Calculated properties

We ran DFT-r2SCAN on Ge2 Hf1 Lu4 O12 in C2/m, No. 12 (temperature: 300) and found that its lattice thermal conductivity along c at 300 K by the Boltzmann equation in r2SCAN is 11.75 W/(m K).